Computed values

Ga₁₂SrO₁₉ magnetoplumbite, electron transport
functional: r2SCAN+SOC
highest power factor over relaxation time (600 K): 6.0 ×10¹⁰ W/(m K² s)
highest power factor over relaxation time (900 K): 10 ×10¹⁰ W/(m K² s)

Sn₄CaTe₅ in #71, p-type carriers
functional: r2SCAN+SOC
remark: The undoped crystal's own electrons and holes change the coefficient by 10 μV/K or more up to 10¹⁸ per cm³ at 600 K and up to 10¹⁹ at 900 K, and the second set's often at heavier doping and lower temperature too. Those values hang on the gap, and on giving electrons and holes the same relaxation time. r2SCAN usually makes a gap too narrow. HSE06 gives these bands a gap of 0.40 eV
highest power factor over relaxation time (300 K): 18 ×10¹⁰ W/(m K² s)
highest power factor over relaxation time (600 K): 46 ×10¹⁰ W/(m K² s)
highest power factor over relaxation time (900 K): 75 ×10¹⁰ W/(m K² s)